Relaxed structures from a DFT study of the reaction O-H* + AlMe3 → O-AlMe2* + CH4 (first ligand exchange) on hydroxylated α-Al2O3(0001), with 15.3 bridging OH per nm²

They can include metastable forms and reference structures, such as a clean host or a free molecule. Learned potentials proposed many of the starting structures, and made any amorphous part.

A slab (Al50C2H26O84), relaxed in r2SCAN+rVV10 with the first 35 atoms held:
162
Lattice="12.5758 0 0 -6.2879 10.891 0 0 0 22.5" pbc="T T F"
Al 0.001 0 6
Al 8.085 1.556 6
Al 3.594 3.112 6
Al -0.897 4.668 6
Al 7.187 6.224 6
Al 2.696 7.78 6
Al -1.796 9.335 6
O 11.002 0.59 6.137
O 1.299 1.069 6.137
O 3.871 1.453 6.137
O 6.511 2.146 6.137
O 9.383 2.625 6.137
O -0.621 3.009 6.137
O 2.019 3.702 6.137
O 4.892 4.181 6.137
O 7.464 4.565 6.137
O -2.472 5.258 6.137
O 0.401 5.737 6.137
O 2.972 6.121 6.137
O 5.612 6.814 6.137
O -4.091 7.293 6.137
O -1.519 7.677 6.137
O 1.121 8.369 6.137
O 3.994 8.848 6.137
O 6.565 9.233 6.137
O -3.37 9.925 6.137
O -0.498 10.404 6.137
O 2.074 10.789 6.137
Al 5.391 1.038 7.002
Al 0.899 2.594 7.002
Al 8.984 4.149 7.002
Al 4.492 5.705 7.002
Al 0.001 7.261 7.002
Al -4.49 8.817 7.002
Al 3.594 10.373 7.002
Al 2.697 0.521 7.281
Al 10.779 2.075 7.278
Al 6.288 3.631 7.283
Al 1.799 5.185 7.281
Al -2.696 6.741 7.281
Al 5.392 8.298 7.28
Al 0.899 9.857 7.281
O 4.281 0.065 8.286
O 6.789 0.557 8.281
O 9.597 0.932 8.277
O -0.214 1.622 8.277
O 2.3 2.115 8.277
O 5.107 2.487 8.281
O 7.866 3.176 8.278
O 10.378 3.671 8.27
O 0.614 4.05 8.279
O 3.373 4.735 8.288
O 5.886 5.226 8.275
O 8.697 5.601 8.275
O -1.112 6.29 8.283
O 1.399 6.785 8.285
O 4.201 7.154 8.279
O 6.973 7.848 8.273
O -3.086 8.338 8.279
O -0.279 8.711 8.289
O 2.474 9.4 8.282
O 4.994 9.897 8.274
O -4.769 10.27 8.275
Al 0.008 0 9.148
Al -0.906 4.661 9.142
Al 2.696 7.782 9.145
Al 8.084 1.557 9.152
Al 3.599 3.103 9.166
Al 7.183 6.224 9.153
Al -1.793 9.335 9.153
Al 5.39 1.039 9.622
Al 0.89 2.588 9.605
Al 8.967 4.15 9.612
Al 4.488 5.703 9.615
Al -0.002 7.264 9.612
Al -4.484 8.82 9.606
Al 3.598 10.385 9.606
O -0.633 3.24 10.443
O 5.797 6.719 10.437
O 3.819 8.747 10.444
O 6.577 9.471 10.448
O 8.367 0.122 10.461
O 11.191 0.484 10.463
O 1.119 0.969 10.464
O 3.879 1.677 10.481
O 6.691 2.032 10.473
O 9.197 2.52 10.458
O 2.204 3.573 10.457
O 4.686 4.078 10.472
O 7.453 4.787 10.457
O -2.293 5.152 10.455
O 0.221 5.653 10.483
O 2.952 6.344 10.49
O 8.293 7.188 10.454
O -1.516 7.895 10.481
O 1.306 8.241 10.51
O -3.174 9.815 10.465
O -0.668 10.287 10.484
Al 1.799 5.127 11.341
Al 2.709 0.524 11.394
Al 10.779 2.081 11.385
Al 6.277 3.637 11.416
Al -2.734 6.736 11.384
Al 5.43 8.32 11.361
Al 0.928 9.858 11.386
Al -0.011 0.038 11.721
Al 8.061 1.589 11.723
Al -0.946 4.702 11.709
Al 7.141 6.227 11.733
Al 2.752 7.812 11.708
Al -1.809 9.346 11.719
Al 3.568 3.166 11.77
O 0.589 4.256 12.515
O 8.684 5.756 12.546
O 4.289 7.345 12.518
O 6.948 0.422 12.611
O 9.603 1.105 12.566
O -0.42 1.559 12.617
O 2.445 1.993 12.615
H 0.337 2.168 12.634
O 5.098 2.679 12.614
O 7.646 3.093 12.615
O -2.053 3.564 12.6
O 3.113 4.672 12.641
O 6.025 5.107 12.594
H 5.116 5.442 12.613
O -1.375 6.209 12.634
H -0.747 6.94 12.638
O 6.782 7.78 12.599
O -2.959 8.232 12.591
H 7.553 8.371 12.624
O -0.26 8.826 12.636
O 2.301 9.32 12.613
O 5.15 9.794 12.59
O -4.76 10.443 12.56
O -2.198 10.861 12.637
H 4.823 0.609 12.673
H 8.367 3.739 12.683
H 3.043 9.948 12.658
O 1.736 6.724 12.87
H 0.969 7.261 13.118
H 7.354 0.182 13.447
H -1.671 3.301 13.44
H 4.456 7.546 13.44
H 5.518 9.498 13.426
H 9.769 1.372 13.47
H 2.824 1.723 13.456
H 5.334 3.072 13.458
H 0.737 4.34 13.463
H 8.818 5.92 13.479
H -2.668 7.962 13.464
H -0.197 9.274 13.485
H -4.597 10.677 13.474
Al 2.665 5.579 14.081
H 5.089 6.28 14.876
H 0.237 5.206 15.155
C 4.061 6.368 15.24
H 1.176 3.725 15.306
C 1.256 4.821 15.294
H 3.874 7.433 15.445
H 4.036 5.886 16.222
H 1.538 5.098 16.314

A slab (Al50C2H26O84), relaxed in r2SCAN+rVV10 with the first 35 atoms held:
162
Lattice="12.5758 0 0 -6.2879 10.891 0 0 0 22.5" pbc="T T F"
Al 0.001 0 6
Al 8.085 1.556 6
Al 3.594 3.112 6
Al -0.897 4.668 6
Al 7.187 6.224 6
Al 2.696 7.78 6
Al -1.796 9.335 6
O 11.002 0.59 6.137
O 1.299 1.069 6.137
O 3.871 1.453 6.137
O 6.511 2.146 6.137
O 9.383 2.625 6.137
O -0.621 3.009 6.137
O 2.019 3.702 6.137
O 4.892 4.181 6.137
O 7.464 4.565 6.137
O -2.472 5.258 6.137
O 0.401 5.737 6.137
O 2.972 6.121 6.137
O 5.612 6.814 6.137
O -4.091 7.293 6.137
O -1.519 7.677 6.137
O 1.121 8.369 6.137
O 3.994 8.848 6.137
O 6.565 9.233 6.137
O -3.37 9.925 6.137
O -0.498 10.404 6.137
O 2.074 10.789 6.137
Al 5.391 1.038 7.002
Al 0.899 2.594 7.002
Al 8.984 4.149 7.002
Al 4.492 5.705 7.002
Al 0.001 7.261 7.002
Al -4.49 8.817 7.002
Al 3.594 10.373 7.002
Al 2.696 0.52 7.28
Al 10.781 2.076 7.282
Al 6.287 3.631 7.28
Al 1.797 5.186 7.282
Al -2.693 6.742 7.282
Al 5.39 8.3 7.28
Al 0.898 9.853 7.279
O 4.276 0.061 8.279
O 6.79 0.556 8.273
O 9.598 0.934 8.279
O -0.217 1.623 8.28
O 2.296 2.116 8.276
O 5.106 2.488 8.275
O 7.866 3.181 8.287
O 10.38 3.672 8.28
O 0.615 4.045 8.279
O 3.378 4.734 8.279
O 5.892 5.231 8.279
O 8.695 5.599 8.286
O -1.114 6.287 8.282
O 1.399 6.781 8.276
O 4.21 7.158 8.28
O 6.967 7.846 8.283
O -3.093 8.336 8.278
O -0.283 8.709 8.276
O 2.481 9.402 8.278
O 4.994 9.897 8.278
O -4.773 10.269 8.277
Al 8.086 1.549 9.148
Al 7.184 6.227 9.149
Al 2.693 7.779 9.143
Al 0.004 0.005 9.15
Al 3.592 3.108 9.152
Al -0.895 4.666 9.157
Al -1.791 9.328 9.152
Al 5.379 1.027 9.604
Al 0.898 2.601 9.616
Al 8.979 4.152 9.615
Al 4.479 5.708 9.612
Al 0.002 7.253 9.618
Al -4.488 8.823 9.609
Al 3.593 10.377 9.612
O 6.698 2.019 10.447
O 4.713 4.082 10.448
O 8.364 0.121 10.465
O 11.185 0.481 10.47
O 1.113 0.968 10.466
O 3.866 1.677 10.452
O 9.191 2.523 10.47
O -0.625 3.234 10.465
O 2.207 3.594 10.469
O 7.44 4.795 10.49
O -2.294 5.148 10.47
O 0.22 5.628 10.477
O 2.971 6.349 10.463
O 5.788 6.7 10.486
O 8.296 7.187 10.463
O -1.52 7.898 10.462
O 1.31 8.262 10.456
O 3.815 8.745 10.465
O 6.568 9.464 10.456
O -3.183 9.812 10.466
O -0.68 10.295 10.464
Al 6.272 3.591 11.321
Al 2.702 0.52 11.39
Al 10.779 2.08 11.393
Al 1.824 5.175 11.44
Al -2.69 6.742 11.39
Al 5.404 8.316 11.368
Al 0.906 9.85 11.389
Al -0.019 0.032 11.723
Al 8.061 1.582 11.725
Al 3.558 3.146 11.732
Al -0.913 4.693 11.728
Al 7.168 6.27 11.723
Al 2.674 7.783 11.698
Al -1.812 9.355 11.723
O 5.128 2.673 12.514
O 6.941 0.447 12.605
H 4.824 0.602 12.648
O 9.597 1.113 12.573
O -0.429 1.546 12.63
O 2.45 1.986 12.607
O 7.636 3.139 12.596
O -2.058 3.565 12.601
H 8.41 3.731 12.605
O 0.611 4.208 12.585
O 3.194 4.651 12.622
O 8.689 5.77 12.574
O -1.328 6.212 12.629
O 1.546 6.676 12.599
O 4.243 7.315 12.594
O 6.774 7.794 12.612
O -2.945 8.225 12.603
H 7.525 8.412 12.636
O -0.27 8.881 12.565
O 2.29 9.305 12.618
O 5.142 9.778 12.61
H 3.03 9.935 12.642
O -4.77 10.433 12.566
O -2.214 10.875 12.622
H 0.319 2.167 12.662
H -0.574 6.826 12.652
O 6.013 5.205 12.761
H 5.275 2.899 13.44
H -1.695 3.298 13.449
H 6.554 4.724 13.407
H 4.249 7.814 13.418
H -2.572 7.953 13.444
H 5.56 9.501 13.43
H 7.299 0.184 13.456
H 9.781 1.333 13.485
H 2.83 1.731 13.451
H 0.799 4.436 13.495
H 8.863 6.024 13.48
H 1.877 6.492 13.484
H -0.097 9.11 13.478
H -4.596 10.69 13.471
Al 4.322 5.377 13.756
H 2.877 7.451 14.933
H 5.863 3.368 15.026
C 4.981 4.018 15.149
C 3.537 6.603 15.165
H 4.153 3.347 15.42
H 4.378 7.037 15.727
H 3.011 5.989 15.905
H 5.193 4.578 16.068
